Formula & Symmetry & Theory & Remark & Highest Γ-point phonon frequency [cm⁻¹] \\
\hline
NiAgCu2 & R3m & DFT-PBEsol & without LO-TO splitting & 282 \\
monoclinic Bi2La4AsN2 & #12 & PET-OMat-S (machine-learned potential) & without LO-TO splitting & 525 \\
Sn5GeSe6 & C2/m & MACE-MPA-0 (machine-learned potential) & without LO-TO splitting & 142 \\
rhombohedral Al2Mo4WTa & #166 & EAM (force field) & without LO-TO splitting & 271 \\